MACE-MPA-0 (machine-learned potential) gives MgRh₃B (Pm-3m) a polycrystalline longitudinal elastic wave velocity vl of 5.794 km/s, an aggregate shear-wave velocity VS of 3.135 km/s and a θD from the mean sound velocity of 435.0 K.

PET-OMAD-S (machine-learned potential) gives Mg2LaAg (F-43m) a polycrystalline longitudinal elastic wave velocity vl of 3.268 km/s, an aggregate shear-wave velocity VS of 1.293 km/s and a θD from the mean sound velocity of 150.5 K.

MACE-MPA-0+D3(BJ) (machine-learned potential) gives CsKTe (F-43m) a polycrystalline longitudinal elastic wave velocity vl of 2.382 km/s, an aggregate shear-wave velocity VS of 1.021 km/s and a θD from the mean sound velocity of 92.78 K.

PBEsol gives BiSbO₃ (Pna2₁) a polycrystalline longitudinal elastic wave velocity vl of 2.795 km/s, an aggregate shear-wave velocity VS of 1.755 km/s and a θD from the mean sound velocity of 223.2 K.

PET-MAD-S 1.6 (machine-learned potential) gives MgHf3N4 (Pm-3m) a polycrystalline longitudinal elastic wave velocity vl of 6.483 km/s, an aggregate shear-wave velocity VS of 3.923 km/s and a θD from the mean sound velocity of 575.5 K.

HSE06 predicts that Na₂PdPtP₂S₈ (Fmmm) has a polycrystalline longitudinal elastic wave velocity vl of 3.364 km/s, an aggregate shear-wave velocity VS of 1.894 km/s and a θD from the mean sound velocity of 215.9 K.

PBEsol predicts that V3Si5Ge (C2) has a polycrystalline longitudinal elastic wave velocity vl of 8.480 km/s, an aggregate shear-wave velocity VS of 5.322 km/s and a θD from the mean sound velocity of 747.2 K.

PBEsol gives BaAuSn (Imm2) a polycrystalline longitudinal elastic wave velocity vl of 3.085 km/s, an aggregate shear-wave velocity VS of 1.716 km/s and a θD from the mean sound velocity of 187.3 K.

PET-MAD-S 1.6 (machine-learned potential) gives Cs₂ZnPbCl₆ (Fm-3m) a polycrystalline longitudinal elastic wave velocity vl of 3.476 km/s, an aggregate shear-wave velocity VS of 1.807 km/s and a θD from the mean sound velocity of 193.5 K.

PET-MAD-S 1.6 (machine-learned potential) predicts that Lu3InS (Pm-3m) has a polycrystalline longitudinal elastic wave velocity vl of 3.986 km/s, an aggregate shear-wave velocity VS of 2.203 km/s and a θD from the mean sound velocity of 250.1 K.

PBEsol gives La₂P (Pnnm) a polycrystalline longitudinal elastic wave velocity vl of 3.194 km/s, an aggregate shear-wave velocity VS of 1.643 km/s and a θD from the mean sound velocity of 173.5 K.

PET-OMat-S (machine-learned potential) gives LiTaPtHg (F-43m) a polycrystalline longitudinal elastic wave velocity vl of 3.787 km/s, an aggregate shear-wave velocity VS of 1.731 km/s and a θD from the mean sound velocity of 229.1 K.

PET-OMAD-S (machine-learned potential) gives Y3AlN (Pm-3m) a polycrystalline longitudinal elastic wave velocity vl of 6.098 km/s, an aggregate shear-wave velocity VS of 3.766 km/s and a θD from the mean sound velocity of 447.2 K.

MACE-MPA-0 (machine-learned potential) predicts that CdLu₃N (Pm-3m) has a polycrystalline longitudinal elastic wave velocity vl of 3.954 km/s, an aggregate shear-wave velocity VS of 2.277 km/s and a θD from the mean sound velocity of 274.3 K.

SevenNet-l3i5 (machine-learned potential) gives V₄SnTe₈ (F-43m) a polycrystalline longitudinal elastic wave velocity vl of 2.742 km/s, an aggregate shear-wave velocity VS of 1.178 km/s and a θD from the mean sound velocity of 130.0 K.

PBEsol gives Sc6Zn2Al3In (I4mm) a polycrystalline longitudinal elastic wave velocity vl of 5.733 km/s, an aggregate shear-wave velocity VS of 3.252 km/s and a θD from the mean sound velocity of 403.4 K.

PBEsol gives MnSnNi₁₀ (C2/m) a polycrystalline longitudinal elastic wave velocity vl of 5.856 km/s, an aggregate shear-wave velocity VS of 3.072 km/s and a θD from the mean sound velocity of 457.1 K.

vdW-DF gives B₃PAsSb (Imm2) a polycrystalline longitudinal elastic wave velocity vl of 7.387 km/s, an aggregate shear-wave velocity VS of 4.800 km/s and a θD from the mean sound velocity of 631.1 K.

PBEsol gives TaNbNi₆ (Cmmm) a polycrystalline longitudinal elastic wave velocity vl of 5.869 km/s, an aggregate shear-wave velocity VS of 3.064 km/s and a θD from the mean sound velocity of 447.1 K.

MACE-MPA-0 (machine-learned potential) gives Mo₆AgNi (Pm-3) a polycrystalline longitudinal elastic wave velocity vl of 6.237 km/s, an aggregate shear-wave velocity VS of 2.848 km/s and a θD from the mean sound velocity of 384.3 K.

PBEsol gives La2Ti4CoIr3 (Amm2) a polycrystalline longitudinal elastic wave velocity vl of 4.327 km/s, an aggregate shear-wave velocity VS of 1.844 km/s and a θD from the mean sound velocity of 232.8 K.

PBEsol gives Ta4Co7Rh (P-1) a polycrystalline longitudinal elastic wave velocity vl of 5.418 km/s, an aggregate shear-wave velocity VS of 2.757 km/s and a θD from the mean sound velocity of 394.6 K.

PET-OMAD-S (machine-learned potential) predicts that CsCl-type CoGa (under 3 GPa) has a polycrystalline longitudinal elastic wave velocity vl of 5.470 km/s, an aggregate shear-wave velocity VS of 2.635 km/s and a θD from the mean sound velocity of 393.2 K.

PBEsol predicts that Nb₂PtSi₂ (Immm) has a polycrystalline longitudinal elastic wave velocity vl of 6.246 km/s, an aggregate shear-wave velocity VS of 3.468 km/s and a θD from the mean sound velocity of 465.3 K.